First-principles data

Crystal & Symmetry & Method & Remark & Formation energy [eV per atom] \\
\hline
SrCa3Se8 & P2, monoclinic & SCAN & doubtful: it includes the strain energy of another functional's geometry & -1.5 \\
In2GaPBi2 & P3m1, trigonal & r²SCAN & - & -0.1 \\